compound & space group & functional & remark & result \\
\hline
MgAuZn & I4mm & r2SCAN & - & reflectance (450 nm) 64 %; reflectance (550 nm) 61 %; reflectance (633 nm) 62 %; reflectance (650 nm) 63 % \\
Tl$_{2}$Tb$_{2}$HfS$_{6}$ & C2/m & HSE06 & 4f levels left out & calculated band gap 2.2 eV \\
AgInTiTe$_{3}$ & P2$_{1}$/m & r2SCAN+rVV10 & - & mean Bader basin volume (Ag) 19.8 Å³; mean Bader basin volume (In) 27.1 Å³; mean Bader basin volume (Ti) 11.3 Å³; mean Bader basin volume (Te) 34.9 Å³ \\
Rb$_{2}$AuHCl$_{6}$ & I4/mmm & r2SCAN+rVV10 & - & quadrupole coupling size (H) 0.032 MHz; highest NQR line (H) 0.024 MHz \\
CuMn$_{3}$Fe$_{8}$O$_{16}$ & R3m & r2SCAN+U & - & magnetic moment 0.9 μB/atom \\
hollandite-type RbCr$_{4}$O$_{8}$ & - & r2SCAN+U & - & nearest neighbours (Cr–O) 1.88 Å; nearest neighbours (Rb–O) 2.93 Å \\
Sr$_{4}$Ru$_{4}$O$_{11}$ & Pm & r2SCAN & - & log moment slope with log volume 0.05; hydrostatic bulk modulus 155 GPa \\
YZn$_{3}$ & Cmcm & r2SCAN & - & resistivity times mean free path along worst axis 17.3 ×10⁻¹⁶ Ω m² \\
Ta$_{2}$Mn$_{3}$Al & P6$_{3}$/mmc & r2SCAN & - & interband ε2 (0.5 eV) 77; interband ε2 (0.75 eV) 56; interband ε2 (1 eV) 44; interband ε2 (1.25 eV) 37; interband ε2 (1.5 eV) 34; interband ε2 (2 eV) 28 \\
Ca$_{2}$InVO$_{6}$ & P2$_{1}$/c & r2SCAN + SOC & - & valence spin splitting 0.00 meV; valence spin splitting coefficient α 0.00 eV Å; conduction spin splitting 0.00 meV; conduction spin splitting coefficient α 0.00 eV Å \\
K$_{8}$PuO$_{6}$ & R$\bar{3}$ & r2SCAN+rVV10 & - & spin polarisation of current -97 % \\
CaYNiO$_{4}$ & I4mm & r2SCAN+U & - & resistivity times mean free path along worst axis 240 ×10⁻¹⁶ Ω m²; spin polarisation of current 100 % \\